First-principles data

At the DFT-HSE06 level, the (001) surface plane of AgSr₄ in I4/m, #87 (8.1 Å film) shows a work function of 2.64 eV.
At the HSEsol level, the (100) surface plane of B₂CRh₂Y in I4/mmm, #139 (5.6 Å film) (remark: doubtful) shows a work function of 4.32 eV.
At the rev-vdW-DF2 level, the (110) surface plane of GeSi₃Ti₂ in Pmm2, #25 (9.0 Å film) shows a work function of 4.18 eV.
At the DFT (LDA) level, the (100) surface plane of Ba₂InO₄ in I4/mmm, #139 (10.5 Å film) shows a work function of 4.51 eV.
At the HSEsol level, a thin (110)-oriented layer of FeTaZr₂ (about 9 Å thick, with Co for the outermost Fe) shows a work function of 4.09 eV.
At the HSE12s level, a (010) film of La6Ag5Al (about 8 Å thick ({110} on the underlying cubic axes), with Au for the outermost Ag) shows a work function of 2.97 eV.
At the optB88-vdW level, the (010) surface plane of Ag₅BiPd₆ in Cmmm, #65 (12.5 Å film) shows a work function of 4.92 eV.
At the DFT-r2SCAN level, the (110) surface plane of orthorhombic PtSi (7.6 Å film) shows a work function of 4.86 eV. In the lab, PtSi (Pnma) shows a work function of 5.4 eV (300 K).
According to DFT (LDA), a thin (100)-oriented layer of CoPt₂Zr (about 8 Å thick ({110} on the underlying tetragonal axes)) has a work function of 4.26 eV.
According to DFT-HSE06, a thin (001)-oriented layer of CuIn₂La (about 11 Å thick (on the ordered crystal's own axes)) has a work function of 4.04 eV.
At the DFT-r2SCAN level, the (0001) surface plane of CoCu₄ in R3̄m, #166 (10.3 Å film) shows a work function of 4.88 eV.
At the DFT-HSE06 level, the (101) surface plane of AsScY in P4/nmm, #129 (10.8 Å film) shows a work function of 2.76 eV.
At the HISS level, the (112̄0) surface plane of C₂Nb₄SSn in P6̄m2, #187 (4.9 Å film) shows a work function of 3.83 eV.
At the DFT-HSE06 level, the (010) surface plane of AlInSi₂Sr₃ in Imm2, #44 (7.2 Å film) shows a work function of 3.22 eV.
According to DFT-r2SCAN, the (0001) surface plane of BaSn₃ in P6₃/mmc, #194 (10.8 Å film) (remark: doubtful) has a work function of 3.78 eV.
According to DFT-PBEsol, a thin (110)-oriented layer of Fe₄Ir (about 9 Å thick ({310} on the underlying cubic axes)) has a work function of 4.08 eV.